Calculated properties

Compound	System	Theory	Remark	Bader charge on C in the ground state [e]	Bader charge on C in the core-hole state, including the charge of the hole [e]	Adsorbate's uptake of Bader electrons in response to core ionisation (overstates the charge transfer)	max–min spread in initial-state C 1s chemical shifts among like atoms [eV]
amorphous HfO2 with a surface OH density of 6.7 nm⁻²	C atom (in C4H12HfN2; bonded to 3 H and N; one of 4 alike) of the adsorbed product of the step O-H* + O-Hf(NMe2)3* → (O)2Hf(NMe2)2* + HNMe2 (earlier: Hf(NMe2)4 binds at O-H and loses NMe2 as HNMe2), θ = 0.84 nm⁻²	r2SCAN on r2SCAN+rVV10 geometries	one small patch, and a learned potential made the glass; the product may have lower forms	0.36	-0.78	0.16	0.12
dehydrated amorphous SiO2 surface exposing strained silicon atoms and bearing 1.4 free OH groups per square nanometer	C atom (bonded to 3 H and C; one of 4 alike) of intact adsorbed Si(OEt)4, θ = 0.69 nm⁻²	r2SCAN on r2SCAN+rVV10 geometries	one small patch, and a learned potential made the glass; the surface is metastable, as it has a lower form; at best metastable, as a reacted form is lower	0.07	-1.09	0.05	0.48